* Li3Tl (Fm-3m), P = 3 GPa: AM05 density of states within about 0.2 eV of the Fermi energy 0.359 states/eV per atom, average vF 9.018 10⁵ m/s
* W2Nb (Cmmm): OFR2 density of states within about 0.2 eV of the Fermi energy 0.441 states/eV per atom